DFT results

According to PBE0-D3(BJ)/SMD//B3LYP-D4, aqueous Si-C scission with OH⁻ as the etching species (Si(NH₂)₃-CH₂SiH₃ cluster for SiCN) (3 added explicit waters, c(etchant) = 1 mol/L, along the associative path) (remark: this method missed its lab check) has an activation free energy at 25 °C (largest rise from the reactants or any earlier minimum) of 103.9 kJ mol⁻¹ and a log10 of the Eyring rate constant per bond (s⁻¹) at 25 °C and 1 M etchant of -5.4. At the ωB97M-V//ωB97X-D3(BJ) level, gaseous Hf(SiMe3)Cl2 (name: dichloro(trimethylsilyl)hafnium) (remark: not checked against measurements; a ground state's spin is unsure) shows an AEA of 1.15 eV. According to PBE0-D3(BJ), the gas-phase reaction [LiMe]2 → 2 LiMe has a ΔH_diss at 298 K of 191.8 kJ mol⁻¹ and an entropy change of the reaction at 298 K and 1 bar of 128 J/(mol K). At the r²SCAN+rVV10 level, the removal of one surface atom as SiF4(g) on F-bearing a-SiO₂ + 1.4 HF(ads)/nm² in a rearranged geometry (1.45 nm² supercell) (remark: not checked against measurements; a rebuilt layer, which a real surface needn't reach; an upper bound; one patch of a glass that a learned potential made) shows an energy cost of removal at the easiest site found, with any ligands abstracted from the surface of 2.16 eV. According to r²SCAN+rVV10//rev-vdW-DF2, the reaction Ni(Me-amd)2* → Ni(CH3NC(CH3)NCH2)(Me-amd)* + H* on Al/Ni-terminated NiAl(110) (Me-amd: N,N'-dimethylacetamidinate) (remark: this method puts whole depositions too far uphill) has a ΔE of reaction with adsorbates at infinite separation of 0.07 eV. At the HSE06 (partly with r²SCAN force constants) + T-matrix and Boltzmann transport level, interstitial Si in zinc-blende GaP [F-43m] (charge +2, no free-carrier scattering, 1e20 defects/cm³) (remark: the same calculation in r2SCAN missed its lab check on dopants that give free carriers; the defect's scattering is probably a little low; from a small supercell, whose images affect the defect strongly) shows a phonon thermal conductivity kph at room temperature for a Casimir length of 20 nm of 6.09 W m⁻¹ K⁻¹, a phonon thermal conductivity kph at room temperature for a Casimir length of 100 nm of 13.3 W m⁻¹ K⁻¹ and a phonon thermal conductivity kph at room temperature for a Casimir length of 1000 nm of 30.9 W m⁻¹ K⁻¹. At the B2GP-PLYP-D3(BJ)//ωB97X-D3(BJ) level, the gas-phase ion-pair formation e⁻ + Mn(MeCp)(CO) → Mn(MeCp)⁻ + CO⁺ + e⁻ (remark: not checked against measurements; spin-contaminated) shows a thermodynamic threshold (T = 0 K) of 13.61 eV. At the DFT-r2SCAN level, interstitial H in amorphous Ga-Zn-O with an Ga/Zn atomic ratio of 2/1 (32 sampled electron trap sites, EF at the CBM) (remark: a learned potential made the glass) shows a percentage of sites favoring the +1 charge state energetically of 100 %. At the harmonic transition-state theory on rev-vdW-DF2 level, the reaction C2* → 2 C* on Si/Ti-terminated C54-TiSi2(131) (axes a < b < c) (remark: this method missed its lab check on barriers; the saddle has no imaginary mode on a rigid slab; the surface itself rearranges; a much lower path may exist) shows a log₁₀ of the forward rate constant kf (s⁻¹) at 200 °C of -4.4, a log₁₀ of the forward rate constant kf (s⁻¹) at 300 °C of -1.4 and a log₁₀ of the forward rate constant kf (s⁻¹) at 400 °C of 0.8. According to r²SCAN on HSE06 geometries, B on C's site next to F on C's site in 4H-SiC [P63mc] (4H polytype, charge +1, spin 1/2, on the quasi-cubic site of C and the quasi-cubic site of C, about C1 symmetry, nucleus: Si with 4 C at 1.87 to 1.89 Å, 2.91 Å from the atom with the most spin) (remark: this charge is never the stable one; the isotropic part lacks core polarization) has a ²⁹Si isotropic hf coupling (Axx + Ayy + Azz)/3 of -32.8 MHz and a ²⁹Si anisotropic HFCC A_aniso (A∥ = A_iso + 2A_aniso) of -1.96 MHz. According to r²SCAN+rVV10//rev-vdW-DF2, *Co(CO)₃(NO) + *O → *Co(CO)₂(NO) + *CO₂ on Co(0001) (remark: this method puts whole depositions too far uphill; a ligand is bound by another atom than usual) has a ΔE of reaction with adsorbates at infinite separation of 1.08 eV. According to r²SCAN on r²SCAN+rVV10 geometries, a surface O atom (bonded to H and 2 Al; donating an H bond to Cl; 2.4 Å below the adsorbate-free surface's top heavy atom) beside reacted SiMeCl3 (split into CH3Cl2Si (on O) and Cl (with no bond to the surface)) on amorphous Al2O3 with 7.2 OH per nm² (coverage 0.90 per nm²) (remark: one small patch, and a learned potential made the glass; the surface is metastable, as it has a lower form; other products may be lower) has a Q_Bader of O (ground state) of -1.58 e and a Bader atomic charge q(O) in the core-hole final state, hole charge counted of -0.92 e. At the ωB97M-V//PBE0-D3(BJ) level, the gas-phase reaction WF2Cl4 → WFCl4 + F shows a ΔH_diss(298 K) of the bond of 362.5 kJ mol⁻¹, a ΔrG (298 K, 1 bar) of 315 kJ mol⁻¹, a ΔrG (500 K, 1 bar) of 283 kJ mol⁻¹ and a ΔrG (700 K, 1 bar) of 251 kJ mol⁻¹. According to PBEsol (partly with r²SCAN force constants) + T-matrix and Boltzmann transport, a Ga substitutional on Be in bromellite (BeO) (defects of charge +1 at 1×10²⁰ cm⁻³, no scattering by free electrons or holes, mean over crystal directions) (remark: the same calculation in r2SCAN missed its lab check on dopants that give free carriers; the defect's scattering is probably a little low) has a LTC at room temperature with the defect modelled solely by changes in interatomic force constants of 269 W m⁻¹ K⁻¹. According to transition-state theory on ωB97M(2)//PBE0-D3(BJ), the gas-phase reaction HfCl3(NMe2) → HfHCl3 + MeN=CH2 (remark: not checked against measurements; the saddle lies below the separated products) has a log10 k_uni (s⁻¹) in the high-pressure limit at 200 °C of -8.2, a log10 k_uni (s⁻¹) in the high-pressure limit at 300 °C of -4.4 and a log10 k_uni (s⁻¹) in the high-pressure limit at 400 °C of -1.8. According to DFT-HSE06, a vacancy of Ge next to a vacancy of Si in zinc-blende SiGe [F-43m] (an ordered alloy, charge -3, spin 1/2, about C1 symmetry, nucleus: Si with 3 Ge at 2.41 to 2.51 Å, 5.55 Å from the atom with the most spin) (remark: sensitive to the k-mesh; rough, as it's sensitive to the k-mesh; the isotropic part lacks core polarization) has a ²⁹Si isotropic hf coupling (Axx + Ayy + Azz)/3 of 59.5 MHz and a ²⁹Si anisotropic HFCC A_aniso (A∥ = A_iso + 2A_aniso) of 1.90 MHz.